First-principles data

| Formula | System | Theory | Remark | Result |
|---|---|---|---|---|
| O3 adsorbed on the Ru(0001) surface precovered with 2.9 × 10^14 CH2CHCH2/cm² | 1.02 nm² cell | rev-vdW-DF2 | a stray imaginary mode, so a lower structure may lie near; an adsorbed state may be short-lived; it may split as it lands | minimum bond length from adsorbed-species oxygen to surface ruthenium 2.00 Å; internal O-O bond length of the adsorbate 1.48 Å |
| β-Si3N4(0001) (NH2: 6.0 nm⁻², NH: 6.0 nm⁻²) | band of the antisymmetric N-H stretch of weakly hydrogen-bonded NH2 bonded to Si (5 modes per cell) at the reacting site after the step N-H* + MoF6 → N-MoF5* + HF, 1.5 nm² cell | rev-vdW-DF2 | such values missed their lab check in r2SCAN+rVV10; other bonds also changed, which the equation doesn't show; the product may have lower forms | intensity-weighted centroid of the harmonic frequencies 3502 cm^-1 |